Task: estimate the r²SCAN result for interstitial C at an asymmetric Σ33 GB in bcc Mo, 33.6° (-2 -13 5)/(-3 -3 2) (site ranked 3 of 76 from the most stable by a learned potential, 0.72 solute atoms per nm²) (remark: not checked against measurements).
Answer: segregation energy relative to the most stable bulk Mo site (negative = bound) -2.19 eV